Calculated properties

SrIrGe2 in Cmcm by r2SCAN => Ir-site V$_{zz}$ 6.75 ×10²¹ V/m², iridium electric field gradient (EFG) asymmetry parameter 0.91
MnRhPdPt in Pmmm by r2SCAN => Pd-site V$_{zz}$ -1.31 ×10²¹ V/m², magnitude of the Pd quadrupole coupling constant 21.0 MHz, highest pure quadrupole resonance frequency of palladium 5.80 MHz, Pt-site V$_{zz}$ -3.35 ×10²¹ V/m², platinum electric field gradient (EFG) asymmetry parameter 0.90
K$_{2}$NaHgCl$_{5}$ in Cmc2$_{1}$ by r2SCAN+rVV10 => Hg-site V$_{zz}$ -15.2 ×10²¹ V/m², mercury electric field gradient (EFG) asymmetry parameter 0.61
Hf2ZrIr in Cmcm by r2SCAN => Hf-site V$_{zz}$ -4.16 ×10²¹ V/m², hafnium electric field gradient (EFG) asymmetry parameter 0.86, magnitude of the Hf quadrupole coupling constant 339 MHz, highest pure quadrupole resonance frequency of hafnium 66.8 MHz
ScAuZn in P-62m by r2SCAN => Zn-site V$_{zz}$ 2.09 ×10²¹ V/m²
YbAu$_{2}$Si$_{2}$ in I4/mmm by r2SCAN => Au-site V$_{zz}$ -8.68 ×10²¹ V/m², gold electric field gradient (EFG) asymmetry parameter 0.00, magnitude of the Au quadrupole coupling constant 115 MHz, highest pure quadrupole resonance frequency of gold 57.4 MHz, Si-site V$_{zz}$ -0.49 ×10²¹ V/m²
MgAg14Au in Amm2 by r2SCAN => Au-site V$_{zz}$ 7.35 ×10²¹ V/m², gold electric field gradient (EFG) asymmetry parameter 0.05, magnitude of the Au quadrupole coupling constant 97.3 MHz, highest pure quadrupole resonance frequency of gold 48.7 MHz
Tl$_{2}$OsBr$_{4}$Cl$_{2}$ in C2/m by r2SCAN+rVV10 => Os-site V$_{zz}$ 24.3 ×10²¹ V/m², osmium electric field gradient (EFG) asymmetry parameter 0.01, magnitude of the Os quadrupole coupling constant 505 MHz, highest pure quadrupole resonance frequency of osmium 253 MHz
Ba2IrPt3Sn4 in P-4m2 by r2SCAN => Ir-site V$_{zz}$ 1.93 ×10²¹ V/m², iridium electric field gradient (EFG) asymmetry parameter 0.00
NdAuPb in P6$_{3}$/mmc by r2SCAN => Au-site V$_{zz}$ 20.0 ×10²¹ V/m², gold electric field gradient (EFG) asymmetry parameter 0.00, magnitude of the Au quadrupole coupling constant 265 MHz, highest pure quadrupole resonance frequency of gold 133 MHz
YPt3Al9 in R32 by r2SCAN => Pt-site V$_{zz}$ 4.24 ×10²¹ V/m², platinum electric field gradient (EFG) asymmetry parameter 0.09
Mg$_{2}$NiAu in P4/mmm by r2SCAN => Au-site V$_{zz}$ 15.2 ×10²¹ V/m², gold electric field gradient (EFG) asymmetry parameter 0.00, magnitude of the Au quadrupole coupling constant 201 MHz, highest pure quadrupole resonance frequency of gold 101 MHz
KBaOsO$_{4}$ in I4mm by r2SCAN => Os-site V$_{zz}$ -30.5 ×10²¹ V/m², osmium electric field gradient (EFG) asymmetry parameter 0.00, magnitude of the Os quadrupole coupling constant 633 MHz, highest pure quadrupole resonance frequency of osmium 317 MHz
WCrCoIr in Pmmm by r2SCAN => W-site V$_{zz}$ 4.89 ×10²¹ V/m², tungsten electric field gradient (EFG) asymmetry parameter 0.27, chromium electric field gradient (EFG) asymmetry parameter 0.27
Ca$_{2}$RhIr$_{3}$Sn$_{4}$ in P-4m2 by r2SCAN => Rh-site V$_{zz}$ 2.02 ×10²¹ V/m²
Sc$_{5}$Pt$_{2}$Te$_{2}$ in Cmce by r2SCAN => Pt-site V$_{zz}$ -8.61 ×10²¹ V/m², platinum electric field gradient (EFG) asymmetry parameter 0.77